First-principles data

At the DFT (r2SCAN) level, Sn2(PO4)Cl (space group Ama2) shows a pressure derivative of the band gap of -30.5 meV/GPa, a calculated volumetric deformation potential of the energy gap of 0.95 eV, a calculated slope of the minimum direct gap vs. ln(V/V0) of 0.10 eV and a bulk modulus of 31.1 GPa.
According to DFT (r2SCAN), ZrCd (space group P4/nmm, tetragonal) has an average interband contribution to Im(ε) in the 800–2500 nm range of 35.
At the DFT (r2SCAN) level, Th2IrAs2 (space group P6_3/mmc, hexagonal) shows an imaginary part of the interband dielectric function at 3 eV of 13 and an imaginary part of the interband dielectric function at 5 eV of 9.4.
At the r²SCAN+rVV10 shifted to the HSE06 gap level, Ga2ZrF6 (space group C2/m, monoclinic) shows a refractive index for 589 nm light polarised parallel to the c-axis of 1.72, an index of refraction along b at a wavelength of 589 nm of 1.91 and an index of refraction along a at a wavelength of 589 nm of 2.21.